DFT results

1. LaNi2P2 in I4/mmm: PBE D(E) averaged from about 0.4 eV below to about 0.4 eV above EF 0.470 states/eV per atom